Simulation summary

Formula	System	Method	Remark	Zinc-67 quadrupolar coupling C_Q [MHz]
InGaZnO₄ (amorphous, low density, 5.53 g/cm³)	Zn atom (bonded to 4 O at 1.93 to 2.02 Å), defect-free, quenched sample 6	r2SCAN with semicore states	such values missed their lab check; a learned potential made the glass	-27.4